Q: What does PBEsol on HSE06 geometries give for the barium-tantalum pair (BaHf–TaHf) in baddeleyite-type HfO₂ (charge 0, spin 1/2, about C1 symmetry, nucleus: Ta with 7 O at 1.85 to 2.24 Å, part of the defect, 4.68 Å from the atom with the most spin) (remark: this charge is never the stable one)?
A: The net spin on the atom (in its Voronoi cell) is 0.000 electrons.